{"formula": "cubic palladium selenide (Pd16Se7)", "sg": "I-43m", "xc": "HSE06", "largest atomic moment [μB]": 0.29, "magnetisation [T]": 0.09}
{"formula": "monoclinic calcium yttrium thorium antimonide (Ca2YTh3Sb6)", "sg": "C2/m", "xc": "r²SCAN", "formation energy [eV/atom]": -1.24}
{"formula": "Ca2Zr3O8", "sg": "C2/m", "xc": "r2SCAN0", "calculated band gap [eV]": 6.61}
{"formula": "monoclinic thallium strontium vanadium oxide (TlSrVO5)", "sg": "C2/c", "xc": "r²SCAN", "bulk modulus [GPa]": 83}
{"formula": "cubic ordered K0.75Li0.25Si", "sg": "P213", "xc": "HSE06", "calculated band gap [eV]": 2.24}
{"formula": "cubic CaPtBi intermetallic", "sg": "F-43m", "xc": "r2SCAN+rVV10", "volume [Å³/atom]": 25.3}
{"formula": "Zn5P2Se2", "sg": "P-4m2", "xc": "r2SCAN+rVV10", "net magnetic moment [μB/atom]": 0.00}
{"formula": "rhombohedral HgCdTeSe", "sg": "R3m", "case": "H_i", "xc": "the study of a defect (r2SCAN, against HSE06's band edges)", "defect's formation energy in mid-gap, under the growth that favours it [eV]": 1.10}
{"formula": "tetragonal SrAg4PdAl4Si4O18", "sg": "I41/amd", "xc": "r²SCAN", "volume [Å³/atom]": 17.7}
{"formula": "trigonal Hf3Ti4TlPbB12", "sg": "P3m1", "xc": "r²SCAN", "net magnetic moment [μB/atom]": 0.00}
{"formula": "BaSr(O2)2", "sg": "C2/m", "xc": "the study of doping limits (r2SCAN, against HSE06's band edges)", "p-type doping limit above the valence-band top [eV]": -0.16, "n-type doping limit below the conduction-band bottom [eV]": 2.11}
{"formula": "AlSiCN", "sg": "Pmn21", "case": "(010) surface", "xc": "r²SCAN", "surface energy [J/m2]": 2.34}
{"formula": "tetragonal bismuth scandium telluride (BiSc4Te3)", "sg": "I4/mmm", "xc": "r2SCAN+rVV10", "density [g/cm³]": 6.27, "energy above competing phases [meV/atom]": 56, "cohesive energy [eV/atom]": 4.55, "states at Fermi level [per eV per atom]": 0.62}
{"formula": "NaBC7", "sg": "P1", "xc": "r²SCAN", "volume [Å³/atom]": 11.2}
{"formula": "monoclinic bismuth platinum telluride (BiPtTe)", "sg": "P21/m", "xc": "r2SCAN+D4", "shear modulus [GPa]": 19, "Young's modulus [GPa]": 51}
{"formula": "triclinic Ca17CuMo5ReO36", "sg": "P1", "xc": "r²SCAN", "electronic permittivity by r2SCAN": 4.34}
{"formula": "tetragonal Zn4PS2Br", "sg": "I-42m", "xc": "HSE06", "volume [Å³/atom]": 21.7}
{"formula": "orthorhombic ordered Hf0.5Ti1.5N", "sg": "Amm2", "xc": "r²SCAN", "net magnetic moment [μB/atom]": 0.00}
{"formula": "orthorhombic cesium sodium cadmium telluride (CsNaCdTe2)", "sg": "Cccm", "xc": "r2SCAN+rVV10", "formation energy [eV/atom]": -1.01}
{"formula": "trigonal Ti6GaC5Sb", "sg": "P3m1", "xc": "PBEsol", "shear modulus [GPa]": 122, "Young's modulus [GPa]": 300}
{"formula": "monoclinic copper indium gallium oxide (CuInGaO4)", "sg": "P21/m", "case": "V_Cu^0, at the Cu-rich extreme", "xc": "r²SCAN", "formation energy [eV]": 2.22}
{"formula": "rhombohedral SiS2F12 (01-18)", "sg": "R-3", "xc": "r2SCAN+rVV10", "surface energy [J/m2]": 0.23}
{"formula": "Cs2RbAl2AsSe3", "sg": "P21/m", "xc": "r2SCAN+rVV10", "formation energy [eV/atom]": -1.20}
{"formula": "Co4Ga", "sg": "P-1", "xc": "r²SCAN", "remark": "the magnetic order is undecided", "net magnetic moment [μB/atom]": 1.35}